## BaZnGa (P-6m2)
r²SCAN results
volume-normalized absorption cross section of a small nanosphere in water (400–700 nm): 26 μm²/μm³
volume-normalized absorption cross section of a small nanosphere in water (700–1350 nm): 5.9 μm²/μm³